Computed values

| Compound | Space group | System | Theory | Remark | E$_{surf}$ [J/m2] |
|---|---|---|---|---|---|
| cubic CrCo$_{2}$Si (110) | Fm$\bar{3}$m | slab thickness = 3.9 Å | optB88-vdW | doubtful: it includes the strain energy of another functional's geometry | 2.33 |
| orthorhombic AuCu$_{2}$Sn (100) | Ama2 | slab thickness = 4.4 Å | DFT-PBE | - | 0.77 |
| chalcopyrite Ga2PAs | I-42d | (110) surface, 17.7 Å film | DFT-PBEsol | - | 0.81 |
| monoclinic RhCo (100) | C2/m | slab thickness = 12.5 Å | MACE-MPA-0 (machine-learned potential) | - | 1.99 |
| trigonal HfMoCN (11$\bar{2}$0) | P3m1 | slab thickness = 4.5 Å | MACE-MPA-0 (machine-learned potential) | - | 2.18 |
| orthorhombic TiGeSi (110) | F222 | slab thickness = 8.4 Å | SevenNet-0 (machine-learned potential) | - | 1.32 |
| rhombohedral Ge$_{2}$STe (11$\bar{2}$0) | R3m | slab thickness = 6.0 Å | DFT (LDA) | - | 0.56 |
| 6H-ZnS (10$\bar{1}$0) | - | slab thickness = 4.4 Å | PBE+D4 | doubtful: it includes the strain energy of another functional's geometry | 1.01 |